crystal; symmetry; functional; result
monoclinic Ta2CN; C2/m; r2SCAN; ⟨d⟩ from the Ta site to its 6 NNs 2.223 Å
orthorhombic Pt3Ni3Al2; Pmmm; EAM (force field); average volume per atom 13.4 Å³/atom